First-principles data

Within HSE06 hybrid DFT, Tl2SiSe3 [P-1] (-2.4% equibiaxial strain in (001)) (remark: without LO-TO splitting) is found to have a highest Γ-point phonon frequency of 465 cm-1. Fe2Co3Sn [P-3m1] (in the Fe2Co3Ge lattice) was studied in r2SCAN meta-GGA (remark: without LO-TO splitting), where its highest Γ-point phonon frequency equals 344 cm-1.